Calculated properties

formula  case  method  remark  result
GaAs/Ge(001) interface containing F interstitials  1.55 × 10¹⁴ atoms per square centimeter  r2SCAN  -  interfacial segregation energy (Ge bulk reference) -0.53 eV; impurity segregation energy (interface minus bulk GaAs) -0.27 eV; energy to move the dopant from the germanium interior to the GaAs interior -0.26 eV
Si (110)–NiSi interface, with interfacial As  -  r2SCAN  -  specific interface energy γi 1.24 J/m2
Fm-3m CaO(100) on Pnma Ca2GeO4(100)  -  r²SCAN+rVV10  -  interfacial work of separation 0.96 J/m2; shortest interfacial contact distance 2.20 angstrom; potential step due to the interface dipole 0.78 eV
I4/mmm WSi2(110) on Fm-3m Rb2PtCl6(111)  -  r²SCAN+rVV10  -  shortest interfacial contact distance 2.38 angstrom; potential step due to the interface dipole -1.48 eV
sulfur replacing silicon at the interface of C54 TiSi2(111) on Si(001)  1.12 × 10¹⁴ atoms per square centimeter  r2SCAN  a lone dopant may differ; an idealized interface; this method failed its lab check  energy change on moving the impurity from the main interface site to a substitutional Si site in the second atomic plane of C54-TiSi2 0.00 eV; E_bulk − E_interface for a substitutional dopant on the Si site of C54-TiSi2, with E_interface taken at the main interface site 0.61 eV
ZnSe (110)–ScPd interface  -  r2SCAN  -  specific interface energy γi -0.54 J/m2
6H-SiC (000-1)–NbB2 interface  -  r2SCAN  -  specific interface energy γi 1.35 J/m2
AgInSe2 (101)/CdSnAs2 (101) heterostructure, coincidence cell 2  -  r²SCAN+rVV10 with dielectric-dependent hybrid r²SCAN band edges  this method missed its lab check  valence-band edge of AgInSe2 above that of CdSnAs2 -0.96 eV; conduction-band edge of AgInSe2 above that of CdSnAs2 -0.11 eV
amorphous Ti0.8Ga0.2O1.9/4H-SiC stack  -  dielectric-dependent PBE0  a learned potential made the glass  calculated forbidden gap width of the dielectric 4.833 eV
Th (100)/SrMoO4 (001) interface  -  r²SCAN+rVV10  this method failed a lab check: work of separation  interfacial work of separation 1.35 J/m2
Fe (110) contact to AgAlTe2 (110)  -  r²SCAN+rVV10 with HSE06 band edges  this method failed a lab check: a barrier's change between two metals on one substrate  n-type barrier height 0.81 eV; p-type barrier height 1.15 eV
In0.0625Al0.9375As0.25Sb0.75/ZnSTe (Te fraction 0.875) interface, pseudomorphic on ZnS0.125Te0.875(110)  -  HSE06 + SOC  -  valence-band edge of In0.0625Al0.9375As0.25Sb0.75 above that of ZnS0.125Te0.875 0.445 eV; calculated Eg(In0.0625Al0.9375As0.25Sb0.75) 1.342 eV; calculated Eg(ZnS0.125Te0.875) 1.927 eV
amorphous Sc2O3/GaAs stack  -  dielectric-dependent PBE0  a learned potential made the glass; this method failed its lab check  calculated forbidden gap width of the dielectric 5.777 eV
SiC2N4 (110)/Ag2MoO4 (110) interface  -  r²SCAN+rVV10  -  interfacial work of separation 1.03 J/m2; shortest interfacial contact distance 1.61 angstrom; potential step due to the interface dipole -0.43 eV
Ta2O5 (100)/Rh (111) interface  -  r²SCAN+rVV10  this method missed its lab check  total (electronic + ionic) out-of-plane dielectric constant of the film 28.2
P6/mmm YSi2(11-20) on P-3m1 BaMg2As2(0001)  -  r²SCAN+rVV10 with HSE06 band edges  this method failed a lab check: a barrier's change between two metals on one substrate  n-type barrier height 0.71 eV; p-type barrier height 0.87 eV
CaMg2N2 (0001)/CdTe (111)B heterostructure  -  r²SCAN+rVV10 with HSE06 band edges  -  valence-band edge of CaMg2N2 above that of CdTe 0.73 eV; conduction-band edge of CaMg2N2 above that of CdTe 2.74 eV
PdGa (110)/CuInTe2 (110) interface  -  r²SCAN+rVV10  -  shortest interfacial contact distance 2.41 angstrom; potential step due to the interface dipole 0.09 eV
Ag2SiO3 (011)/PbSe (110) interface  -  r²SCAN+rVV10  -  interfacial work of separation 1.48 J/m2; shortest interfacial contact distance 2.41 angstrom; potential step due to the interface dipole 0.03 eV
CuAl2 (101)/monoclinic HfO2 (111) interface  -  r²SCAN+rVV10  -  shortest interfacial contact distance 1.77 angstrom; potential step due to the interface dipole 1.25 eV
V2AlC (0001)/YNi2 (111) interface  -  r²SCAN+rVV10  -  interfacial work of separation 3.52 J/m2; shortest interfacial contact distance 2.56 angstrom; Φ(V2AlC) − Φ(YNi2) 1.17 eV
Mg2La on AlGaSb2(110)  -  r2SCAN  -  specific interface energy γi -0.94 J/m2
CoSn (20-21)/trigonal SiO2 (10-10) interface  -  r²SCAN+rVV10  -  shortest interfacial contact distance 1.95 angstrom
cubic HfO2 (110) (distorted by relaxation)/Ag (110) interface  -  r²SCAN+rVV10  this method missed its lab check  out-of-plane static dielectric constant of the film material (bulk value) 31.9; surface-normal component of the film material's bulk electronic dielectric tensor 4.93